DFT results

Calculations on the A-site-ordered perovskite YCu₃Cr₄O₁₂(211) surface with band alignment (HSE06, as a correction to r²SCAN+rVV10) (remark: from the mean of two faces 0.6 eV apart; a learned potential puts a cut that couldn't be used 0.15 J/m² lower) yield a lowest carrier injection barrier from InP calculated with the HSE06 hybrid functional of -1.07 eV, a hybrid-functional (HSE06) hole barrier ΔE_v from InP for the most stable surface of 1.10 eV and a ΔE_c relative to InP (HSE06, most stable surface) of -1.07 eV.
With band alignment (HSE06, as a correction to r²SCAN+rVV10), we obtain for the O3-NaCoO₂(101̄4) surface (R3̄m) a lowest carrier injection barrier from InP calculated with the HSE06 hybrid functional of -0.15 eV, a hybrid-functional (HSE06) hole barrier ΔE_v from InP for the most stable surface of -0.15 eV and a ΔE_c relative to InP (HSE06, most stable surface) of 2.84 eV.